{"compound": "EuGdAl3O7", "space_group": "P21", "method": "r²SCAN", "per-atom electron population of the occupied Gd(4f) states": 7.1, "occupied Gd 4f band center relative to the valence band maximum [eV]": -6.58, "per-atom electron population of the occupied Al(3p) states": 0.7, "occupied Al 3p band center relative to the valence band maximum [eV]": -7.48, "per-atom electron population of the occupied O(2p) states": 5.1, "occupied O 2p band center relative to the valence band maximum [eV]": -6.45}
{"compound": "tetragonal ordered CaIn4.5Ga0.5", "space_group": "P4/mmm", "method": "r²SCAN", "Drude plasma frequency [eV]": 5.84, "rms Fermi velocity ⟨v_F²⟩^(1/2) [×10⁵ m/s]": 8.26, "ρλ [×10⁻¹⁶ Ω m²]": 12.8, "ħω_p,min [eV]": 4.78, "max. plasma freq. [eV]": 6.31, "electrical resistivity times electron mean free path (ρ·λ) for transport along the best axis [×10⁻¹⁶ Ω m²]": 11.3}
{"compound": "hexagonal LaAu2Sn", "space_group": "P6_3/mmc", "method": "r²SCAN", "Au–Sn nearest-neighbor distance [Å]": 2.91, "La–Au nearest-neighbor distance [Å]": 3.13}
{"compound": "Hf3Zr2TaN6", "space_group": "C2/m", "method": "r²SCAN", "average volume per atom [Å³/atom]": 11.6}
{"compound": "Ag2SbTe2Se", "space_group": "Cmc21", "method": "r2SCAN+rVV10", "bulk elastic modulus [GPa]": 20}
{"compound": "C15H13N5O", "space_group": "P-1", "method": "r2SCAN+rVV10 shifted to the HSE06 gap", "refractive index for 589 nm light polarised at an angle of 31° to the a-axis": 1.70, "n(589 nm) at 54° from the b axis": 1.79, "n at 589 nm along the indicatrix axis 41° from the crystallographic c axis": 1.85}
{"compound": "Ti3NbRh2", "space_group": "P4/mmm", "method": "r²SCAN", "Ti–Rh nearest-neighbor distance [Å]": 2.66, "Ti–Nb nearest-neighbor distance [Å]": 2.78}
{"compound": "tetragonal Cd4OF6", "space_group": "P4_2/nmc", "method": "r²SCAN", "Pugh's ratio B/G": 3.25, "compressional wave velocity [km/s]": 4.87, "shear-wave speed c_s [km/s]": 2.28, "average elastic wave velocity v_m [km/s]": 2.56, "Θ_D [K]": 318, "theoretical minimum κ_L [W/mK]": 0.91}
{"compound": "hexagonal CaRu2Zn3", "space_group": "P6/mmm", "method": "r²SCAN", "width of the hyperbolic region [eV]": 0.00, "mean imaginary dielectric constant ε₂ due to interband transitions at wavelengths of 800 to 2500 nm": 35}
{"compound": "orthorhombic LaScGa2", "space_group": "Amm2", "method": "r²SCAN", "magnetic moment [μB per atom]": 0.00}
{"compound": "hexagonal YIrIn", "space_group": "P-62m", "system": "Ir-193 Moessbauer spectrometry", "method": "r²SCAN", "⟨δ⟩ relative to Ir metal [mm/s]": 1.04}
{"compound": "monoclinic Y6P3TeSe2", "space_group": "C2/m", "method": "r²SCAN", "shear elastic modulus [GPa]": 53.9, "Young modulus [GPa]": 133, "Poisson coefficient": 0.23, "mass per unit volume [g cm⁻³]": 5.19, "incompressibility K [GPa]": 81.7, "universal elastic anisotropy index": 0.66}
{"compound": "tetragonal Mg2IrZn6", "space_group": "P4_2/mnm", "method": "r²SCAN", "imaginary dielectric function ε_2 (interband only) at 0.5 eV": 103, "imaginary dielectric function ε_2 (interband only) at 0.75 eV": 59, "imaginary dielectric function ε_2 (interband only) at 1 eV": 39, "imaginary dielectric function ε_2 (interband only) at 1.25 eV": 38, "imaginary dielectric function ε_2 (interband only) at 1.5 eV": 34, "imaginary dielectric function ε_2 (interband only) at 2 eV": 21}
{"compound": "orthorhombic SrAgAl", "space_group": "Pnma", "method": "r²SCAN", "imaginary dielectric function ε_2 (interband only) at 3 eV": 7.9, "imaginary dielectric function ε_2 (interband only) at 5 eV": 3.0}
{"compound": "monoclinic Li5CuSe3", "space_group": "C2/c", "method": "r2SCAN shifted to the HSE06 gap", "refractive index along a* (λ = 589 nm)": 2.25, "refractive index n along [010] at λ = 589 nm": 2.28, "n_c(589 nm)": 2.33}
{"compound": "tetragonal VRh6Pt", "space_group": "P4/mmm", "method": "r²SCAN", "remark": "metallic, and in good metals electrons carry most of the heat", "Pugh's ratio B/G": 1.88, "compressional wave velocity [km/s]": 6.04, "shear-wave speed c_s [km/s]": 3.37, "average elastic wave velocity v_m [km/s]": 3.75, "Θ_D [K]": 466, "theoretical minimum κ_L [W/mK]": 1.2}